MACE-MPA-0 (machine-learned potential) run on Nb2Fe3Pt3 [Pmmm] finished: atomic volume = 14 Å^3/atom
mBEEF run on CrHg3 [I4/mmm] (remark: not the ground state) finished: atomic volume = 21 Å^3/atom
PBEsol run on MnAlB [Cmmm] finished: atomic volume = 11 Å^3/atom
PBEsol run on Zn2Si2AsP2Sb [P1] finished: atomic volume = 21 Å^3/atom
HSE06 run on Pb3Sn3S4Se2 [P3m1], -1% uniaxial strain along [11-20] (remark: doubtful: the cells may differ in a second way, such as a distortion that only some of them made, so their differences needn't come from the stated change) finished: atomic volume = 27 Å^3/atom
GFN1-xTB (tight binding) run on Pb4SSe2Te [F222], +1.5% biaxial strain in the (110) plane finished: atomic volume = 27 Å^3/atom
mBEEF run on Hf2TiW3C2 [P3m1] finished: atomic volume = 15 Å^3/atom
r2SCAN run on Zn2In2As2SeS [Pm] finished: atomic volume = 25 Å^3/atom
HSE06 run on Ag2CdSiSeTe3 [Cm], P1 order with 50% unlike pairs finished: atomic volume = 30 Å^3/atom
MACE-MPA-0 (machine-learned potential) run on Na2Se5 [C2/m] finished: atomic volume = 27 Å^3/atom
MACE-MPA-0 (machine-learned potential) run on HfTiTa2Si4 [Pmmm] finished: atomic volume = 16 Å^3/atom
r2SCAN run on AuNiS2 [C2/c] finished: atomic volume = 17 Å^3/atom
OFR2 run on CaGaSn [P6_3/mmc] finished: atomic volume = 25 Å^3/atom
r²SCAN+SOC run on CaAgGa3 [I-4m2] finished: atomic volume = 20 Å^3/atom
PET-OMAD-S (machine-learned potential) run on Ga3Al5PAs7 [Pm], +1.6% uniaxial strain along [001] finished: atomic volume = 23 Å^3/atom
MS1 run on YLuN2 [P-3m1], at 16 GPa finished: atomic volume = 13 Å^3/atom
PBEsol run on Pb5TaSb3O15 [P3m1] finished: atomic volume = 13 Å^3/atom
r2SCAN run on V3Fe [Pm-3n] finished: atomic volume = 12 Å^3/atom
HSE06 run on Mg2Pb2S3Se [Cmm2] finished: atomic volume = 30 Å^3/atom
PBEsol run on In4GaP4Bi [R3m] finished: atomic volume = 26 Å^3/atom
HSE06 run on InAlPSb [P2_1/m], -1% biaxial strain in the (001) plane finished: atomic volume = 22 Å^3/atom
r2SCAN run on K2TlPO4 [Imm2], -0.75% biaxial strain in the (001) plane finished: atomic volume = 17 Å^3/atom
r2SCAN run on Au2Pt7 [P-31m] finished: atomic volume = 16 Å^3/atom
PET-OMat-S (machine-learned potential) run on La4Fe4AlGa [C2] finished: atomic volume = 21 Å^3/atom